DFT results

According to r2SCAN, nickel at the (10-12)[1-210] symmetric tilt grain boundary in hcp ruthenium (solute coverage of one atom per 0.69 nm²) (remark: this method missed its lab check) has a segregation energy at the most stable site, relative to a substitutional site in bulk Ru (negative = favorable segregation) of -0.56 eV.